First-principles data

Pd4CuO5 (space group C2/c), temperature: 300
functional: Boltzmann equation in PET-MAD, on a structure that the potential relaxed and DFT didn't
average κL at 300 K (MLIP, BTE): 32.68 W/mK
largest principal value of the lattice thermal conductivity tensor at 300 K (machine learning interatomic potential, phonon BTE): 36.33 W/mK
lattice thermal conductivity along the least conductive direction at 300 K (BTE, machine-learned potential): 29.84 W/mK
lattice thermal conductivity anisotropy ratio κ_max/κ_min at 300 K (BTE, machine-learned potential): 1.22
average lattice thermal conductivity without isotope scattering at 300 K from the Boltzmann transport equation with a machine-learned interatomic potential: 34.50 W/mK
MLIP-predicted mean relative line width of the phonon modes at 300 K from the Peierls-Boltzmann equation: 0.60 %

HgAs4 (space group P212121), temperature: 300
functional: Boltzmann equation in PET-MAD, on a structure that the potential relaxed and DFT didn't
average κL at 300 K (MLIP, BTE): 0.67 W/mK
largest principal value of the lattice thermal conductivity tensor at 300 K (machine learning interatomic potential, phonon BTE): 0.73 W/mK
lattice thermal conductivity along the least conductive direction at 300 K (BTE, machine-learned potential): 0.55 W/mK
lattice thermal conductivity anisotropy ratio κ_max/κ_min at 300 K (BTE, machine-learned potential): 1.33
average lattice thermal conductivity without isotope scattering at 300 K from the Boltzmann transport equation with a machine-learned interatomic potential: 0.67 W/mK
MLIP-predicted mean relative line width of the phonon modes at 300 K from the Peierls-Boltzmann equation: 2.16 %

CuCd2GaTe4 (space group I-42m), temperature: 300
functional: Boltzmann equation in PET-MAD, on a structure that the potential relaxed and DFT didn't
average κL at 300 K (MLIP, BTE): 4.87 W/mK
largest principal value of the lattice thermal conductivity tensor at 300 K (machine learning interatomic potential, phonon BTE): 5.03 W/mK
lattice thermal conductivity along the least conductive direction at 300 K (BTE, machine-learned potential): 4.55 W/mK
lattice thermal conductivity anisotropy ratio κ_max/κ_min at 300 K (BTE, machine-learned potential): 1.10
average lattice thermal conductivity without isotope scattering at 300 K from the Boltzmann transport equation with a machine-learned interatomic potential: 4.94 W/mK
MLIP-predicted mean relative line width of the phonon modes at 300 K from the Peierls-Boltzmann equation: 1.58 %

cadmium germanium arsenide (space group I-42d), temperature: 300, grain: 50
functional: Boltzmann equation in PET-MAD, on a structure that the potential relaxed and DFT didn't
average κL at 300 K (MLIP, BTE): 8.20 W/mK
largest principal value of the lattice thermal conductivity tensor at 300 K (machine learning interatomic potential, phonon BTE): 8.34 W/mK
lattice thermal conductivity along the least conductive direction at 300 K (BTE, machine-learned potential): 8.14 W/mK
lattice thermal conductivity anisotropy ratio κ_max/κ_min at 300 K (BTE, machine-learned potential): 1.02
average lattice thermal conductivity without isotope scattering at 300 K from the Boltzmann transport equation with a machine-learned interatomic potential: 8.31 W/mK
MLIP-predicted mean relative line width of the phonon modes at 300 K from the Peierls-Boltzmann equation: 1.22 %
experiment: thermal conductivity = 4.18 W/(m K)

ScO2H (space group Pnma), temperature: 300
functional: Boltzmann equation in PET-MAD, on a structure that the potential relaxed and DFT didn't
average κL at 300 K (MLIP, BTE): 14.56 W/mK
largest principal value of the lattice thermal conductivity tensor at 300 K (machine learning interatomic potential, phonon BTE): 23.73 W/mK
lattice thermal conductivity along the least conductive direction at 300 K (BTE, machine-learned potential): 9.07 W/mK
lattice thermal conductivity anisotropy ratio κ_max/κ_min at 300 K (BTE, machine-learned potential): 2.62
average lattice thermal conductivity without isotope scattering at 300 K from the Boltzmann transport equation with a machine-learned interatomic potential: 14.58 W/mK
MLIP-predicted mean relative line width of the phonon modes at 300 K from the Peierls-Boltzmann equation: 1.53 %

WAlO4 (space group C2/m), temperature: 300
functional: Boltzmann equation in PET-MAD, on a structure that the potential relaxed and DFT didn't
average κL at 300 K (MLIP, BTE): 30.10 W/mK
largest principal value of the lattice thermal conductivity tensor at 300 K (machine learning interatomic potential, phonon BTE): 41.34 W/mK
lattice thermal conductivity along the least conductive direction at 300 K (BTE, machine-learned potential): 18.56 W/mK
lattice thermal conductivity anisotropy ratio κ_max/κ_min at 300 K (BTE, machine-learned potential): 2.23
average lattice thermal conductivity without isotope scattering at 300 K from the Boltzmann transport equation with a machine-learned interatomic potential: 30.39 W/mK
MLIP-predicted mean relative line width of the phonon modes at 300 K from the Peierls-Boltzmann equation: 0.89 %

Y4O5S2 (space group Amm2), temperature: 300
functional: Boltzmann equation in PET-MAD, on a structure that the potential relaxed and DFT didn't
average κL at 300 K (MLIP, BTE): 6.54 W/mK
largest principal value of the lattice thermal conductivity tensor at 300 K (machine learning interatomic potential, phonon BTE): 8.73 W/mK
lattice thermal conductivity along the least conductive direction at 300 K (BTE, machine-learned potential): 3.68 W/mK
lattice thermal conductivity anisotropy ratio κ_max/κ_min at 300 K (BTE, machine-learned potential): 2.37
average lattice thermal conductivity without isotope scattering at 300 K from the Boltzmann transport equation with a machine-learned interatomic potential: 6.56 W/mK
MLIP-predicted mean relative line width of the phonon modes at 300 K from the Peierls-Boltzmann equation: 1.61 %

Al2MgSiP4 (space group I-42m), temperature: 300
functional: Boltzmann equation in PET-MAD, on a structure that the potential relaxed and DFT didn't
average κL at 300 K (MLIP, BTE): 45.87 W/mK
largest principal value of the lattice thermal conductivity tensor at 300 K (machine learning interatomic potential, phonon BTE): 46.54 W/mK
lattice thermal conductivity along the least conductive direction at 300 K (BTE, machine-learned potential): 44.53 W/mK
lattice thermal conductivity anisotropy ratio κ_max/κ_min at 300 K (BTE, machine-learned potential): 1.05
average lattice thermal conductivity without isotope scattering at 300 K from the Boltzmann transport equation with a machine-learned interatomic potential: 46.83 W/mK
MLIP-predicted mean relative line width of the phonon modes at 300 K from the Peierls-Boltzmann equation: 0.39 %

SrCs2O2 (space group Pbcn), temperature: 300
functional: Boltzmann equation in PET-MAD, on a structure that the potential relaxed and DFT didn't
average κL at 300 K (MLIP, BTE): 1.22 W/mK
largest principal value of the lattice thermal conductivity tensor at 300 K (machine learning interatomic potential, phonon BTE): 1.96 W/mK
lattice thermal conductivity along the least conductive direction at 300 K (BTE, machine-learned potential): 0.79 W/mK
lattice thermal conductivity anisotropy ratio κ_max/κ_min at 300 K (BTE, machine-learned potential): 2.48
average lattice thermal conductivity without isotope scattering at 300 K from the Boltzmann transport equation with a machine-learned interatomic potential: 1.22 W/mK
MLIP-predicted mean relative line width of the phonon modes at 300 K from the Peierls-Boltzmann equation: 5.00 %

CdAgYBaLi4Sb4 (space group P3m1), temperature: 300
functional: Boltzmann equation in PET-MAD, on a structure that the potential relaxed and DFT didn't
average κL at 300 K (MLIP, BTE): 0.98 W/mK
largest principal value of the lattice thermal conductivity tensor at 300 K (machine learning interatomic potential, phonon BTE): 1.09 W/mK
lattice thermal conductivity along the least conductive direction at 300 K (BTE, machine-learned potential): 0.75 W/mK
lattice thermal conductivity anisotropy ratio κ_max/κ_min at 300 K (BTE, machine-learned potential): 1.47
average lattice thermal conductivity without isotope scattering at 300 K from the Boltzmann transport equation with a machine-learned interatomic potential: 0.98 W/mK
MLIP-predicted mean relative line width of the phonon modes at 300 K from the Peierls-Boltzmann equation: 6.83 %

Zn2AsI (space group Pna2_1), temperature: 300
functional: Boltzmann equation in PET-MAD, on a structure that the potential relaxed and DFT didn't
average κL at 300 K (MLIP, BTE): 0.61 W/mK
largest principal value of the lattice thermal conductivity tensor at 300 K (machine learning interatomic potential, phonon BTE): 0.67 W/mK
lattice thermal conductivity along the least conductive direction at 300 K (BTE, machine-learned potential): 0.55 W/mK
lattice thermal conductivity anisotropy ratio κ_max/κ_min at 300 K (BTE, machine-learned potential): 1.22
average lattice thermal conductivity without isotope scattering at 300 K from the Boltzmann transport equation with a machine-learned interatomic potential: 0.62 W/mK
MLIP-predicted mean relative line width of the phonon modes at 300 K from the Peierls-Boltzmann equation: 6.70 %

HfMgSe2 (space group P6_3/mmc), temperature: 300
functional: Boltzmann equation in PET-MAD, on a structure that the potential relaxed and DFT didn't
average κL at 300 K (MLIP, BTE): 12.00 W/mK
largest principal value of the lattice thermal conductivity tensor at 300 K (machine learning interatomic potential, phonon BTE): 12.46 W/mK
lattice thermal conductivity along the least conductive direction at 300 K (BTE, machine-learned potential): 11.78 W/mK
lattice thermal conductivity anisotropy ratio κ_max/κ_min at 300 K (BTE, machine-learned potential): 1.06
average lattice thermal conductivity without isotope scattering at 300 K from the Boltzmann transport equation with a machine-learned interatomic potential: 12.66 W/mK
MLIP-predicted mean relative line width of the phonon modes at 300 K from the Peierls-Boltzmann equation: 0.60 %

cesium metagermanate (space group Cmce), temperature: 300
functional: Boltzmann equation in PET-MAD, on a structure that the potential relaxed and DFT didn't
average κL at 300 K (MLIP, BTE): 0.89 W/mK
largest principal value of the lattice thermal conductivity tensor at 300 K (machine learning interatomic potential, phonon BTE): 1.39 W/mK
lattice thermal conductivity along the least conductive direction at 300 K (BTE, machine-learned potential): 0.59 W/mK
lattice thermal conductivity anisotropy ratio κ_max/κ_min at 300 K (BTE, machine-learned potential): 2.35
average lattice thermal conductivity without isotope scattering at 300 K from the Boltzmann transport equation with a machine-learned interatomic potential: 0.89 W/mK
MLIP-predicted mean relative line width of the phonon modes at 300 K from the Peierls-Boltzmann equation: 5.17 %

Mg20Lu6Ag3Li3S32 (space group R32), temperature: 300
functional: Boltzmann equation in PET-MAD, on a structure that the potential relaxed and DFT didn't
average κL at 300 K (MLIP, BTE): 1.28 W/mK
largest principal value of the lattice thermal conductivity tensor at 300 K (machine learning interatomic potential, phonon BTE): 1.35 W/mK
lattice thermal conductivity along the least conductive direction at 300 K (BTE, machine-learned potential): 1.25 W/mK
lattice thermal conductivity anisotropy ratio κ_max/κ_min at 300 K (BTE, machine-learned potential): 1.08
average lattice thermal conductivity without isotope scattering at 300 K from the Boltzmann transport equation with a machine-learned interatomic potential: 1.28 W/mK
MLIP-predicted mean relative line width of the phonon modes at 300 K from the Peierls-Boltzmann equation: 4.40 %

CaB2C2 (space group I4/mcm), temperature: 300, grain: 50
functional: Boltzmann equation in PET-MAD, on a structure that the potential relaxed and DFT didn't
average κL at 300 K (MLIP, BTE): 30.20 W/mK
largest principal value of the lattice thermal conductivity tensor at 300 K (machine learning interatomic potential, phonon BTE): 37.57 W/mK
lattice thermal conductivity along the least conductive direction at 300 K (BTE, machine-learned potential): 15.45 W/mK
lattice thermal conductivity anisotropy ratio κ_max/κ_min at 300 K (BTE, machine-learned potential): 2.43
average lattice thermal conductivity without isotope scattering at 300 K from the Boltzmann transport equation with a machine-learned interatomic potential: 34.06 W/mK
MLIP-predicted mean relative line width of the phonon modes at 300 K from the Peierls-Boltzmann equation: 0.61 %

AuBa2P (space group Fm-3m), temperature: 300
functional: Boltzmann equation in PET-MAD, on a structure that the potential relaxed and DFT didn't
average κL at 300 K (MLIP, BTE): 1.21 W/mK
largest principal value of the lattice thermal conductivity tensor at 300 K (machine learning interatomic potential, phonon BTE): 1.21 W/mK
lattice thermal conductivity along the least conductive direction at 300 K (BTE, machine-learned potential): 1.21 W/mK
lattice thermal conductivity anisotropy ratio κ_max/κ_min at 300 K (BTE, machine-learned potential): 1.00
average lattice thermal conductivity without isotope scattering at 300 K from the Boltzmann transport equation with a machine-learned interatomic potential: 1.21 W/mK
MLIP-predicted mean relative line width of the phonon modes at 300 K from the Peierls-Boltzmann equation: 4.69 %

CdBeTe2 (space group R3m), temperature: 300
functional: Boltzmann equation in PET-MAD, on a structure that the potential relaxed and DFT didn't
average κL at 300 K (MLIP, BTE): 7.98 W/mK
largest principal value of the lattice thermal conductivity tensor at 300 K (machine learning interatomic potential, phonon BTE): 8.36 W/mK
lattice thermal conductivity along the least conductive direction at 300 K (BTE, machine-learned potential): 7.23 W/mK
lattice thermal conductivity anisotropy ratio κ_max/κ_min at 300 K (BTE, machine-learned potential): 1.16
average lattice thermal conductivity without isotope scattering at 300 K from the Boltzmann transport equation with a machine-learned interatomic potential: 8.26 W/mK
MLIP-predicted mean relative line width of the phonon modes at 300 K from the Peierls-Boltzmann equation: 1.43 %

RbBeAlAsP (space group Imm2), temperature: 300
functional: Boltzmann equation in PET-MAD, on a structure that the potential relaxed and DFT didn't
average κL at 300 K (MLIP, BTE): 3.45 W/mK
largest principal value of the lattice thermal conductivity tensor at 300 K (machine learning interatomic potential, phonon BTE): 4.75 W/mK
lattice thermal conductivity along the least conductive direction at 300 K (BTE, machine-learned potential): 1.52 W/mK
lattice thermal conductivity anisotropy ratio κ_max/κ_min at 300 K (BTE, machine-learned potential): 3.13
average lattice thermal conductivity without isotope scattering at 300 K from the Boltzmann transport equation with a machine-learned interatomic potential: 3.46 W/mK
MLIP-predicted mean relative line width of the phonon modes at 300 K from the Peierls-Boltzmann equation: 2.49 %

TlAlSiO4 (space group R3c), temperature: 300
functional: Boltzmann equation in PET-MAD, on a structure that the potential relaxed and DFT didn't
average κL at 300 K (MLIP, BTE): 1.46 W/mK
largest principal value of the lattice thermal conductivity tensor at 300 K (machine learning interatomic potential, phonon BTE): 1.50 W/mK
lattice thermal conductivity along the least conductive direction at 300 K (BTE, machine-learned potential): 1.40 W/mK
lattice thermal conductivity anisotropy ratio κ_max/κ_min at 300 K (BTE, machine-learned potential): 1.07
average lattice thermal conductivity without isotope scattering at 300 K from the Boltzmann transport equation with a machine-learned interatomic potential: 1.47 W/mK
MLIP-predicted mean relative line width of the phonon modes at 300 K from the Peierls-Boltzmann equation: 3.99 %

SnCo2Ti2Se (space group P-4m2), temperature: 300
functional: Boltzmann equation in PET-MAD, on a structure that the potential relaxed and DFT didn't
average κL at 300 K (MLIP, BTE): 13.14 W/mK
largest principal value of the lattice thermal conductivity tensor at 300 K (machine learning interatomic potential, phonon BTE): 13.81 W/mK
lattice thermal conductivity along the least conductive direction at 300 K (BTE, machine-learned potential): 11.80 W/mK
lattice thermal conductivity anisotropy ratio κ_max/κ_min at 300 K (BTE, machine-learned potential): 1.17
average lattice thermal conductivity without isotope scattering at 300 K from the Boltzmann transport equation with a machine-learned interatomic potential: 13.63 W/mK
MLIP-predicted mean relative line width of the phonon modes at 300 K from the Peierls-Boltzmann equation: 0.56 %

magnesium silicon nitride (space group Pna2_1), temperature: 300
functional: Boltzmann equation in PET-MAD, on a structure that the potential relaxed and DFT didn't
average κL at 300 K (MLIP, BTE): 50.18 W/mK
largest principal value of the lattice thermal conductivity tensor at 300 K (machine learning interatomic potential, phonon BTE): 51.71 W/mK
lattice thermal conductivity along the least conductive direction at 300 K (BTE, machine-learned potential): 47.62 W/mK
lattice thermal conductivity anisotropy ratio κ_max/κ_min at 300 K (BTE, machine-learned potential): 1.09
average lattice thermal conductivity without isotope scattering at 300 K from the Boltzmann transport equation with a machine-learned interatomic potential: 52.36 W/mK
MLIP-predicted mean relative line width of the phonon modes at 300 K from the Peierls-Boltzmann equation: 0.45 %

Ga2KCsO4 (space group Pbca), temperature: 300
functional: Boltzmann equation in PET-MAD, on a structure that the potential relaxed and DFT didn't
average κL at 300 K (MLIP, BTE): 1.10 W/mK
largest principal value of the lattice thermal conductivity tensor at 300 K (machine learning interatomic potential, phonon BTE): 1.27 W/mK
lattice thermal conductivity along the least conductive direction at 300 K (BTE, machine-learned potential): 0.99 W/mK
lattice thermal conductivity anisotropy ratio κ_max/κ_min at 300 K (BTE, machine-learned potential): 1.29
average lattice thermal conductivity without isotope scattering at 300 K from the Boltzmann transport equation with a machine-learned interatomic potential: 1.10 W/mK
MLIP-predicted mean relative line width of the phonon modes at 300 K from the Peierls-Boltzmann equation: 5.64 %

Ga2ZnGeN4 (space group I-42m), temperature: 300
functional: Boltzmann equation in PET-MAD, on a structure that the potential relaxed and DFT didn't
average κL at 300 K (MLIP, BTE): 90.53 W/mK
largest principal value of the lattice thermal conductivity tensor at 300 K (machine learning interatomic potential, phonon BTE): 91.82 W/mK
lattice thermal conductivity along the least conductive direction at 300 K (BTE, machine-learned potential): 89.89 W/mK
lattice thermal conductivity anisotropy ratio κ_max/κ_min at 300 K (BTE, machine-learned potential): 1.02
average lattice thermal conductivity without isotope scattering at 300 K from the Boltzmann transport equation with a machine-learned interatomic potential: 101.35 W/mK
MLIP-predicted mean relative line width of the phonon modes at 300 K from the Peierls-Boltzmann equation: 0.39 %

MgB2C2 (space group Cmce), temperature: 300
functional: Boltzmann equation in PET-MAD, on a structure that the potential relaxed and DFT didn't
average κL at 300 K (MLIP, BTE): 17.85 W/mK
largest principal value of the lattice thermal conductivity tensor at 300 K (machine learning interatomic potential, phonon BTE): 23.75 W/mK
lattice thermal conductivity along the least conductive direction at 300 K (BTE, machine-learned potential): 9.14 W/mK
lattice thermal conductivity anisotropy ratio κ_max/κ_min at 300 K (BTE, machine-learned potential): 2.60
average lattice thermal conductivity without isotope scattering at 300 K from the Boltzmann transport equation with a machine-learned interatomic potential: 20.46 W/mK
MLIP-predicted mean relative line width of the phonon modes at 300 K from the Peierls-Boltzmann equation: 0.83 %